DFT (r2SCAN) gives a Ga atom (bonded to 5 O; 2.63 Å from the defect) at an O vacancy holding one H (charge +1; as H on metal; the missing O was bonded to 2 In and 2 Ga; nearest metals Ga at 1.6 Å, In at 2.2 Å, In at 2.3 Å, Ga at 2.6 Å and Ga at 3.6 Å) in amorphous In-Ga oxide (In:Ga = 1:1) (remark: not checked against measurements; a learned potential made the glass; without the cell's charged background, about 0.2 eV higher per unit of positive charge; with the core hole its sign may differ) a Ga 1s binding energy shift in the initial-state approximation, relative to the Ga mean in the pristine film of 0.49 eV and an initial-state ΔBE(Ga 1s) vs. the same atom without the defect of 0.34 eV.
DFT (r2SCAN) predicts that a Ga atom (with a share of the trapped electrons; neighbours O at 1.91, 1.93 and 1.95 Å; nearest metal Zn at 2.52 Å; 2.56 Å from the defect) at interstitial H (charge -1; as a hydroxyl; nearest metals Zn at 2.4 Å, Ga at 2.6 Å, Zn at 2.6 Å, Ga at 2.7 Å and Zn at 2.8 Å) in amorphous In-Ga-Zn oxide (In:Ga:Zn = 1:1:4) (remark: not checked against measurements; a learned potential made the glass; the structure isn't a minimum in HSE06; it may ionize in a larger cell; metals trap two of the electrons, and in HSE06 such forms are almost never as stable as charge +1; includes a lasting rearrangement of the glass; without the cell's charged background, about 0.2 eV higher per unit of positive charge; with the core hole its sign may differ) has a Ga 1s binding energy shift in the initial-state approximation, relative to the Ga mean in the pristine film of -0.14 eV and an initial-state ΔBE(Ga 1s) vs. the same atom without the defect of -0.09 eV.